Computed values

* Y2Co3Ge [P63/mmc], neutral Ge vacancy, 36-atom cell: r2SCAN mean outward displacement of first-shell atoms from the defect site -0.027 Å, largest displacement of a host atom 0.141 Å
* La-Pt-Sn compound LaPtSn2 [P21/m], K_{La} (15-fold site), substituted fraction x = 1/8: HSE06 DOS near EF (about ±0.4 eV) 0.305 states/eV per atom